Calculated properties

Calculations on HfCl4 adsorbed on a full inhibitor layer of (dimethylamino)dimethyl(octyl)silane (bound by SiMe2(nOct)(NMe2) + H* → SiC10H23* + C2H7N; 2.8 per nm²) on non-crystalline SiO2 with 4.1 surface OH groups per square nanometer (1.45 nm² supercell) with r2SCAN+rVV10 (remark: not checked against measurements; one patch of a glass that a learned potential made; the slab has a lower form) yield a non-dissociative adsorption energy (negative if bound) of -0.66 eV. With r2SCAN+rVV10, we obtain for bis(ethylcyclopentadienyl)ruthenium adsorbed on a full inhibitor layer of butanethiol (bound by BuSH → C4H9S* + ½ H2; 5.3 per nm²), less one molecule per cell, on (2×1)-O/W(110) with 1/2 ML of O at 3-fold sites (1.70 nm² supercell) (remark: not checked against measurements; the reference layer relaxed to a lower form) a non-dissociative adsorption energy (negative if bound) of -0.78 eV. With optB88-vdW//r2SCAN+rVV10, we obtain for (cyclopentadienyl)tris(dimethylamido)hafnium adsorbed on a full inhibitor layer of octylphosphonic acid (bound by OctPO3H2 + OH* → PC8H17O3* + H* + H2O; 5.0 per nm²), less one molecule per cell, on non-crystalline HfO2 with 6.7 surface OH groups per square nanometer (1.19 nm² supercell) (remark: not checked against measurements; one patch of a glass that a learned potential made; the reference layer relaxed to a lower form) a non-dissociative adsorption energy (negative if bound) of -1.10 eV. Calculations on bis(acetylacetonato)dicarbonylruthenium adsorbed on a full inhibitor layer of aniline (bound by aniline → C6H6N* + ½ H2; 4.5 per nm²) on clean (100) surface of TiN (1.78 nm² supercell) with r2SCAN+rVV10 (remark: not checked against measurements) yield a non-dissociative adsorption energy (negative if bound) of -0.63 eV.